reaction NH2* + O* -> NH* + OH* on silicon-terminated ZrSi2(021) (axis order c < a < b) | optB88-vdW//rev-vdW-DF2 (remark: the same calculation in rev-vdW-DF2 missed its lab check) | activation energy relative to the separately adsorbed reactants: 1.00 eV